Calculated properties

Task: estimate the HSE06 result for an O vacancy with one H 2.3 Å away (charge 0; as H on metal; the missing O was bonded to 1 Ga and 2 Zn; the metals nearest to the vacant site are Ga at 1.6 Å, Zn at 2.0 Å, Zn at 2.7 Å, Ga at 3.0 Å and Ga at 3.7 Å) in amorphous InGaZnO4 of low density (5.53 g/cm³) (remark: not checked against measurements; a learned potential made the glass; the structure isn't a minimum in HSE06; it may ionize in a larger cell).
Answer: relative energy E_rel (zero at the mean of the two neighboring charge states, positive for a never-stable form) 1.21 eV

Q: What does HSE06 give for an O vacancy with one H 3.7 Å away (charge 0; as H on metal; the missing O was bonded to 3 Ga; the metals nearest to the vacant site are Ga at 1.8 Å, Ga at 1.9 Å, In at 2.7 Å, Ga at 2.9 Å and Ga at 3.8 Å) in amorphous In-Ga oxide (In:Ga = 1:2) (remark: not checked against measurements; a learned potential made the glass; a separate and much higher structure than the next lower charge's)?
A: The relative energy E_rel (zero at the mean of the two neighboring charge states, positive for a never-stable form) is 2.21 eV.

Q: What does HSE06 give for an O vacancy with one H 2.4 Å away (charge 0; as H on metal; the missing O was bonded to 2 In and 1 Zn; the metals nearest to the vacant site are In at 1.8 Å, Zn at 1.8 Å, In at 2.4 Å, In at 3.1 Å and Zn at 3.7 Å) in amorphous oxide of In and Zn in the atomic ratio 1:2 (remark: not checked against measurements; a learned potential made the glass)?
A: The relative energy E_rel (zero at the mean of the two neighboring charge states, positive for a never-stable form) is 0.95 eV.

Task: estimate the HSE06 result for interstitial H (charge 0; as H on metal; nearest metals In at 2.1 Å, Ga at 2.7 Å, In at 2.8 Å, In at 3.2 Å and Ga at 3.2 Å) in amorphous oxide of In and Ga in the atomic ratio 2:1 (remark: not checked against measurements; a learned potential made the glass; the structure isn't a minimum in HSE06).
Answer: ½[ε(q+1/q) − ε(q/q−1)], positive if this form is never stable, counting only the hydride at -1 2.71 eV